DFT results

Crystal, Space group, Theory, Remark, Alloy formation enthalpy from the P4/nmm parent compounds Li₂TiGeO₅ and Li₂TiSiO₅ [meV/atom]
ordered Li₂TiSi₀.₅Ge₀.₅O₅, "P4̄m2, #115", LDA, doubtful: it includes the strain energy of another functional's geometry, 2.055